| Compound | Space group | Case | Method | Remark | Result |
|---|---|---|---|---|---|
| monoclinic HfO2 | P21/c | interstitial H next to interstitial H, net spin 1 μB at charge -1 and 0 μB at charge -2, in a metastable form at charge -1 | DFT (r2SCAN) | one charge is never the lowest (negative U); it has rearranged away from the named sites; the pair isn't bound at some charges; the host also self-traps holes; such values missed their lab check | emission width at 0 K (hole capture at charge -2) 0.41 eV |
| HI on a (2×2)-O overlayer at fcc hollows on Ir(111), θ_O = 1/4 ML | - | adsorbed as the whole molecule, 0.98 per square nanometre | rev-vdW-DF2 | not checked against measurements; at best metastable, as a reacted form is lower in r2SCAN+rVV10 | adsorption energy (negative if bound) -0.88 eV |
| amorphous oxide with a metal composition of In:Ga:Zn = 2:2:1 | - | hydroxyl's O at interstitial H (charge +1) | r2SCAN with a full core hole | such values missed their lab check; a learned potential made the glass; some sites include a lasting rearrangement of the glass | onset of the O K-edge absorption (where the cross-section reaches 0.25 Mb, with 1 eV broadening, calibrated to ZnO's measured peak, mean over 16 sites) 533.56 eV; onset of the O K-edge absorption (where the cross-section reaches 0.25 Mb, with 1 eV broadening, calibrated to ZnO's measured peak, lowest of 16 sites) 532.72 eV; onset of the O K-edge absorption (where the cross-section reaches 0.25 Mb, with 1 eV broadening, calibrated to ZnO's measured peak, highest of 16 sites) 534.24 eV; scatter (1σ) of the onset of the O K-edge absorption (over 16 sites) 0.40 eV; onset of the O K-edge absorption (where the cross-section reaches 0.25 Mb, with 1 eV broadening, calibrated to ZnO's measured peak, mean over the 3 sites where it's bonded to 1 Ga and 1 Zn) 533.76 eV; onset of the O K-edge absorption (where the cross-section reaches 0.25 Mb, with 1 eV broadening, calibrated to ZnO's measured peak, mean over the 3 sites where it's bonded to 1 In and 1 Ga) 533.53 eV |
| Si$_{3}$N$_{4}$ film on the GaN(1$\bar{1}$00) substrate | - | model's 78 Ga atoms bonded to four N in the GaN in a stack | PBEsol on HSE06 geometries | atoms' shifts narrowly missed their lab check; one small model of the interface | mean initial-state Ga 2p binding-energy shift (relative to the mean line inside the GaN) 0.05 eV; lowest initial-state Ga 2p binding-energy shift (relative to the mean line inside the GaN) -0.28 eV; highest initial-state Ga 2p binding-energy shift (relative to the mean line inside the GaN) 0.47 eV |
| HfO$_{4}$Zr | P$\bar{1}$ | sulfur-for-oxygen substitution, ordered alloy, Wyckoff position 2i with 1 Hf, 2 Zr and 1 O neighbors at an average distance of 2.20 Å | DFT (r2SCAN) | - | distance from the S atom to its nearest neighbour, O (charge +6) 1.51 Å; displacement of the S atom from the lattice site (charge +6) 1.38 Å; distance from the S atom to its nearest neighbour, O (charge +4) 1.65 Å; displacement of the S atom from the lattice site (charge +4) 1.93 Å; distance from the S atom to its nearest neighbour, O (charge +2) 1.72 Å; displacement of the S atom from the lattice site (charge +2) 1.37 Å |
| Si(100)-(2×1), with one H on each dimer atom | - | band of the skeletal bend at B bonded to two Cl and Si (mixed with the skeletal bend at Si bonded to B and three Si; motion of the slab's own bonds; one mode per cell) at the reacting site after the step Si-H* + BCl3 → Si-BCl2* + HCl, 1.2 nm² cell | DFT (PBEsol) | the product may have lower forms; less sure, as it couples to atoms that were held | harmonic wavenumber 411 cm-1 |
| surface species SiI$_{2}$N(C(CH$_{3}$)(NCH$_{3}$))(CH$_{3}$) on Si-terminated CoSi$_{2}$(111) | - | - | rev-vdW-DF2 | - | net Bader charge on the adsorbate -0.33 e; work function change on adsorption (one adsorbate per 1.12 nm²) -0.88 eV; highest harmonic wavenumber of the adsorbate 3081 cm-1 |
| SiMe3Cl adsorbed on hydroxylated bixbyite Y2O3(111), with 3.1 bridging OH per nm² | - | coverage 0.52 per nm², intact | RPBE-D3//r2SCAN+rVV10 | not checked against measurements; at best metastable, as a reacted form is lower in r2SCAN+rVV10 | adsorption energy (negative if bound) -0.69 eV |
| gas-phase ion-pair formation e⁻ + ZrF4(SMe2) → ZrF3(SMe2)⁺ + F⁻ + e⁻ | - | - | B2GP-PLYP-D3(BJ)//ωB97X-D3(BJ) | not checked against measurements | thermochemical threshold energy at 0 K 9.18 eV |
| tetragonal (P42/nmc) ZrO2 with Ga on 6.25% of the cation sites and Ta on 6.25% of the cation sites | - | stress-free, one quasi-random Zr28Ga2Ta2O64 cell | r2SCAN+rVV10 | - | density 6.317 g/cm³ |
| reaction Si2H6* → 2 SiH3* on Si-terminated C49-TiSi2(021) (axes a < c < b) | - | - | rev-vdW-DF2 | this method missed its lab check; the path may rise further; only an estimate, as no saddle converged; further bonds break past the saddle | activation barrier from the adsorbed reactant 0.16 eV; energy of the transition state relative to the gas-phase reactant -0.21 eV |
| the reaction Si3H8* + Br* → SiH3SiH2SiH2* + HBr* on Si-terminated TiSi(210) (axes b < c < a) | - | - | RPBE//rev-vdW-DF2 | not checked against measurements; an adsorbate has partly split | reaction energy (each species adsorbed separately) 0.92 eV |
| amorphous In-Ga-Zn oxide (In:Ga:Zn = 4:2:3) | - | In atom (bonded to 4 O and 1 H; to 5 O without the defect; 1.84 Å from the defect) at interstitial H (charge -1; as H on metal; nearest metals Ga at 1.8 Å, In at 1.8 Å, Zn at 2.5 Å, In at 2.8 Å and Ga at 2.8 Å) | HSE06 on r2SCAN geometries | such values missed their lab check, which had only other elements; a learned potential made the glass; usually not the lowest form at this charge | quadrupole coupling C_Q of ¹¹⁵In 281 MHz |
| FeCl$_{2}$(OH)(H$_{2}$O)⁻ (aq) | - | distorted tetrahedral, quintet | ωB97M-V/SMD//B3LYP-D4 with no outer waters | - | HOMO energy -8.073 eV; LUMO energy (may be a diffuse state) 0.672 eV; continuum solvation energy -280.6 kJ/mol; dipole moment (about the center of mass) 8.83 D |
| antiferrodistortive O$_{3}$SrTi | - | copper-for-titanium substitution, charge -1, spin 1, about C1 symmetry, nucleus: Cu with 6 O at 1.97 to 2.00 Å, part of the defect and with the most spin | DD-PBE0 on HSE06 geometries | some of the distortion may be the host's own | net spin on the atom (in its Voronoi cell) 1.048 electrons |
| [TiO(H$_{2}$O)$_{5}$]²⁺(aq) + C$_{2}$H$_{2}$O$_{4}$(aq) ⇌ [TiO(C$_{2}$H$_{2}$O$_{4}$)(H$_{2}$O)$_{4}$]²⁺(aq) + H$_{2}$O | - | ligand, in any protonation state: oxalate | DLPNO-CCSD(T)/CBS//B3LYP-D4 plus ωB97M-V/SMD solvation with no outer waters | not checked against measurements, and ωB97M-V/SMD's mean absolute error on binding constants is 8.1 log units | log10 of the equilibrium constant at 25 °C -5.6 |
| amorphous In-Zn oxide (In:Zn = 5:1) | - | In atom (neighbours O at 2.05, 2.09, 2.15, 2.22 and 2.23 Å; nearest metal In at 3.13 Å; 3.96 Å from the defect) at an O vacancy (charge +1; the missing O was bonded to 2 In and 1 Zn; nearest metals In at 1.6 Å, Zn at 2.1 Å, In at 2.5 Å, In at 2.6 Å and Zn at 2.7 Å) | LAK on r2SCAN geometries | a learned potential made the glass; it may ionize in a larger cell; this form is never the stable one in HSE06 | net s spin on the atom (in its PAW sphere) 0.003 electrons; net p spin on the atom (in its PAW sphere) 0.001 electrons; net d spin on the atom (in its PAW sphere) 0.001 electrons |
| reaction Rh(EtCp)(chd)* + O* → Rh(cyclo[CH2CHCHCHCHCH])(EtCp)* + OH* on Rh(211) | - | chd: 1,3-cyclohexadiene | harmonic transition-state theory on optB88-vdW//rev-vdW-DF2 | the same calculation in rev-vdW-DF2 missed its lab check on barriers; the barrier may be too low, as DFT didn't follow the whole path; a much lower path may exist | log10 of the forward rate constant in s⁻¹ (200 °C, per site at unit coverages) -4.5; log10 of the forward rate constant in s⁻¹ (300 °C, per site at unit coverages) -1.4; log10 of the forward rate constant in s⁻¹ (400 °C, per site at unit coverages) 0.7 |
| bare α-Al$_{2}$O$_{3}$ (0001) substrate | - | surface Al atom (bonded to 3 O, and to F of the adsorbate; 0.2 Å above the adsorbate-free surface's top heavy atom) beside intact adsorbed octafluorocyclobutane, coverage 0.73 × 10¹⁴ cm⁻² | PBEsol ΔSCF on r2SCAN+rVV10 geometries | its lab check passed, but had no case like this; its calibration, in a metal, may not carry over | core-level Al 2p3/2 binding energy (from the vacuum level of the adsorbate-free surface, calibrated to one measured line) 78.93 eV |
| amorphous Ga2O3 | - | Ga atom (bonded to 5 O; to 4 O without the defect; 3.36 Å from the defect) at an O vacancy (charge +2; the missing O was bonded to 3 Ga; nearest metals Ga at 2.0 Å, Ga at 2.1 Å, Ga at 2.7 Å, Ga at 3.0 Å and Ga at 3.0 Å) | LAK on r2SCAN geometries | such values missed their lab check; a learned potential made the glass | quadrupole coupling C_Q of ⁷¹Ga 9.6 MHz |
| NH$_{2}$/NH-terminated amorphous Si$_{3}$N$_{4}$ (4.3 NH$_{2}$/nm², 4.3 NH/nm²) | - | reaction N-H* + MoCl5 → N-MoCl4* + HCl at a full inhibitor layer of butanoic acid (bound by nPrCOOH + NH2* → C4H7O2* + NH3; 4.3 per nm²), less one molecule per cell,, surface cell area 1.16 nm², p = 10 Pa | transition-state theory on rev-vdW-DF2//r2SCAN+rVV10 | not checked against measurements; from a constrained structure, not a true saddle; its edge-sharing tetrahedra may be unusually reactive; one patch of a glass that a learned potential made; the separated products may be too high; the slab has a lower form; the true top may be higher; with estimated vibrations | log10 of the net rate per site in s⁻¹, ignoring competing reactions (250 °C) -7.0; log10 of the net rate per site in s⁻¹, ignoring competing reactions (400 °C) -5.8; log10 of the net rate per site in s⁻¹, ignoring competing reactions (550 °C) -5.0 |
| a-InGaZnO$_{4}$ | - | O atom (bonded to 3 In and 1 Zn; 2.73 Å from the defect) at an O vacancy (charge 0; the missing O was bonded to 3 In; nearest metals In at 1.7 Å, In at 1.8 Å, In at 2.1 Å, Zn at 3.1 Å and In at 3.2 Å) | DFT (r2SCAN) | not checked against measurements; a learned potential made the glass; with the core hole its sign may differ | initial-state O 1s binding-energy shift (relative to its element's mean in the defect-free film) 0.11 eV; initial-state O 1s binding-energy shift (relative to the same atom without the defect) 0.00 eV |
| α-cristobalite SiO$_{2}$(101) with 4.9 Q³ silanols/nm² | - | Al atom (bonded to 3 Cl, and to O of the surface) of intact adsorbed AlCl3, coverage 0.61 × 10¹⁴ cm⁻² | r2SCAN ΔSCF on r2SCAN+rVV10 geometries | not checked against measurements | core-level Al 2p3/2 binding-energy shift (relative to Al bonded to 3 Cl in gaseous AlCl3) -1.58 eV; initial-state part of the Al 2p3/2 shift (relative to Al bonded to 3 Cl in gaseous AlCl3) -0.87 eV; final-state (screening) part of the Al 2p3/2 shift (relative to Al bonded to 3 Cl in gaseous AlCl3) -0.71 eV |
| tetragonal P42/nmc Hf$_{0.5}$Zr$_{0.5}$O$_{2}$ with In substituting 18.8% of the cation sites and charge-compensating vacancies on 4.69% of the O sites | - | zero external stress, random alloy modelled by one Hf$_{13}$Zr$_{13}$In$_{6}$O$_{61}$ SQS | hybrid DFT (HSE06) | not checked against measurements; the tetragonal cell is distorted, and is tetragonal only on average; nearer to cubic than to tetragonal | shortest edge of the pseudocubic cell 5.106 Å; middle edge of the pseudocubic cell 5.108 Å; longest edge of the pseudocubic cell 5.130 Å |